DFT results

r2SCAN run on ThGa3 (20-21) surface (space group No. 194) finished: surface formation energy = 1.07 J/m2
r2SCAN+rVV10 run on Ba12Ga3O4 (111) surface (space group No. 204) finished: surface formation energy = 0.56 J/m2
r2SCAN run on Zr36Ni11BiN12 (011) surface (space group No. 6), spin polarisation off finished: surface formation energy = 1.43 J/m2
r2SCAN run on SrZr3C2N2 (space group R-3m), (01-18) surface finished: surface formation energy = 1.20 J/m2